| Compound | Symmetry | Case | Method | Remark | ω_max(Γ) [cm-1] | observed |
|---|---|---|---|---|---|---|
| tetragonal Pd2SrZr | P4/mmm, no. 123 | - | PET-OMat-S (machine-learned potential) | without LO-TO splitting | 158 | - |
| tetragonal AsCl5Fr2 | I4mm, no. 107 | - | r²SCAN | without LO-TO splitting | 365 | - |
| Cs2BiOF5 | I4mm | - | r²SCAN | without LO-TO splitting | 685 | - |
| cubic GaSbZr6 | Pm-3, no. 200 | - | GGA-PBEsol | without LO-TO splitting | 238 | - |
| cubic perovskite BaMoO3 | Pm-3m, no. 221 | - | r²SCAN | without LO-TO splitting | 532 | - |
| tetragonal AlNi2Pd | P4/mmm, no. 123 | -0.5% uniaxial strain along [001] | HSE06 | without LO-TO splitting | 291 | - |
| L10 AuCu | - | - | PET-OMat-S (machine-learned potential) | without LO-TO splitting | 188 | - |
| cubic tungsten dioxide | Fm-3m, no. 225 | - | r²SCAN | without LO-TO splitting | 553 | - |
| tetragonal Bi2HfRu2Zr | P-4m2, no. 115 | on the lattice of HfZrRu2Sb2 | HSE06 | without LO-TO splitting | 212 | - |
| rhombohedral Ni3Y2Zn | R-3m, no. 166 | - | r²SCAN | without LO-TO splitting | 248 | - |
| hexagonal GaSSeTl | P63mc, no. 186 | +2.4% biaxial strain in the (0001) plane | rVV10 | without LO-TO splitting | 245 | - |
| trigonal CdSSe3Zn3 | P3m1, no. 156 | - | Stillinger-Weber (force field) | without LO-TO splitting | 429 | - |
| orthorhombic Ag2BiIn | Pmmn, no. 59 | - | GGA-PBEsol | without LO-TO splitting | 170 | - |
| orthorhombic AuIn | Pnma, no. 62 | - | MACE-MPA-0 (machine-learned potential) | without LO-TO splitting | 127 | - |
| tetragonal Cd2SeTe | I-42d, no. 122 | at 0.5 GPa | HSE06 | without LO-TO splitting | 180 | - |
| orthorhombic NiPtRu2 | Pmm2, no. 25 | - | GGA-PBEsol | without LO-TO splitting | 246 | - |
| orthorhombic AsIn3PSb | C222, no. 21 | - | GGA-PBEsol | without LO-TO splitting | 293 | - |
| rhombohedral AlInTe3 | R3c, no. 161 | - | r²SCAN | without LO-TO splitting | 244 | - |
| cubic Ba2O6RuTl | Fm-3m, no. 225 | on the lattice of Ba2RuAlO6 | GGA-PBEsol | without LO-TO splitting | 957 | - |
| tetragonal Au2BaO4 | I41/a, no. 88 | +2.4% uniaxial strain along [001] | r²SCAN | without LO-TO splitting | 605 | - |
| cubic diamond (carbon) | - | -1.2% uniaxial strain along [111] | GGA-PBEsol | without LO-TO splitting | 1345 | unstrained C (diamond, Fd-3m): highest zone-centre phonon 1332 cm⁻¹ (single crystal, T2g, Raman) |
| tetragonal CdGaZr4 | I422, no. 97 | -1% uniaxial strain along [110] | HSE06 | without LO-TO splitting | 263 | - |
| trigonal Cl6RuZr | P31m, no. 157 | - | vdW-DF2 | without LO-TO splitting | 318 | - |
| monoclinic Cd2MgO3SZn | Pm, no. 6 | -0.8% uniaxial strain along [010] | r²SCAN | without LO-TO splitting | 536 | - |
| Hf6N2O | P-31m | at 7.5 GPa | MACE-MPA-0 (machine-learned potential) | without LO-TO splitting | 507 | - |
| Zr3NbGa2N2 | P3m1 | - | GGA-PBEsol | without LO-TO splitting | 548 | - |
| L12 TiCo3 | Pm-3m | +1.5% biaxial strain in the (001) plane, other dimensions held | r²SCAN | doubtful; without LO-TO splitting | 286 | - |
| Sr2Ca2SbBiO | I4mm | -2% uniaxial strain along [001] | GGA-PBEsol | without LO-TO splitting | 293 | - |
| BeCd2Te3 | Cc | - | r²SCAN | without LO-TO splitting | 424 | - |
| tetragonal AsBiCa2K2 | P4mm, no. 99 | - | GGA-PBEsol | without LO-TO splitting | 208 | - |
| orthorhombic CuRhZr4 | Cmmm, no. 65 | - | HSE06 | without LO-TO splitting | 232 | - |
| Ni2Cu3 | R-3m | - | EAM (force field) | without LO-TO splitting | 287 | - |